Simulation summary

Formula & Symmetry & System & Theory & Calculated lowest direct bandgap [eV] \\
\hline
AuLaTe2 & Pnnm, #58 & - & HSE06 hybrid DFT & 2.171 \\
Ag4Br5Fr & Immm, #71 & - & r2SCAN meta-GGA & 1.247 \\
AuHRb2 & R-3m, #166 & using the Cs2AuH cell parameters & DD-PBE0 & 4.025 \\
InN2Sc & P3m1, #156 & -3% strain applied along the [1-100] axis & MS-B86bl & 1.314 \\